{"formula": "wurtzite polymorph of AlN", "case": "film orientation (0001), biaxial strain ε = 0%", "xc": "r2SCAN+rVV10", "volume per cation site [Å³]": 20.74, "c/a ratio": 1.602, "mean internal parameter u": 0.3817, "mean in-plane stress (positive if tensile) [GPa]": 0.0}
{"formula": "[Sn(OH)₄(H₂O)₂] in aqueous solution", "case": "singlet octahedral complex", "xc": "ωB97M-V/SMD//B3LYP-D4 with 12 explicit outer waters", "mean total intrinsic atomic orbital charge on the outer waters [e]": -0.07}